Simulation summary

compound; symmetry; functional; bulk modulus [GPa]
ScInGe; Cmcm; r2SCAN meta-GGA; 76
WPd6Cu; P4/mmm, No. 123; r2SCAN meta-GGA; 207
BaLaFe2O6; P4/mmm, No. 123; r2SCAN+U; 173
LaAgIn; Imm2, No. 44; r2SCAN meta-GGA; 60
Y2CoRhO6; P21/c, No. 14; r2SCAN+U; 215
Y2TiIr4Ge3; P-4m2, No. 115; r2SCAN meta-GGA; 173
CsYP4O12; P21/c, No. 14; r2SCAN meta-GGA; 64
Bi2W2O9; Pbcn, No. 60; r2SCAN meta-GGA; 68
ZrBr2; P-1; r2SCAN+rVV10; 27
ZrTiCS; P63mc, No. 186; r2SCAN meta-GGA; 177
PdPt6Cu; Fm-3m, No. 225; r2SCAN meta-GGA; 250
MgV6O5F19; P1; r2SCAN+U+rVV10; 31
Ba2Sc2Sb2S; I4/mmm, No. 139; r2SCAN+rVV10; 45
ScHfZr4; Immm, No. 71; r2SCAN meta-GGA; 95
Ca2ZnSb2; Ibam, No. 72; r2SCAN+rVV10; 46
HfTiS4; P2/m; r2SCAN+rVV10; 40